crystal  case  functional  remark  initial-state Ti 2p binding energy shift due to the defect, for a single atom 2.1 Å from the defect centre [eV]  initial-state Ti 2p binding energy shift due to the defect, for a single atom 2.2 Å from the defect centre [eV]  defect-induced Ti 2p XPS binding energy shift in the initial-state approximation, averaged over the 2 atoms forming the lower-valued of 2 sets located 2.3 Å from the center of the defect [eV]  initial-state ΔBE(Ti 2p) due to the defect (single atom, higher ΔBE of 2 site types 2.3 Å from defect center) [eV]  initial-state O 1s binding energy shift due to the defect, for a single atom 2.8 Å from the defect centre [eV]  initial-state O 1s binding energy shift due to the defect, for a single atom 2.9 Å from the defect centre [eV]
(010)-oriented monoclinic HfO2 between two (001)-oriented TiN electrodes with O added at an areal density of 3.7 nm⁻²  N vacancy (in the electrode's outer plane; nearest its centre are Ti at 2.1 Å, Ti at 2.2 Å and Ti at 2.3 Å) in a stack  PBEsol on r2SCAN geometries  atoms' shifts narrowly missed their lab check; one small model of the interface  -0.14  -0.40  -0.39  -0.31  0.08  0.03